Calculated properties

Task: estimate the HSE12s result for ZrNb5Ir2 (space group P-4m2, No. 115).
Answer: average DOS within approximately ±0.4 eV of the Fermi level 0.431 states/eV per atom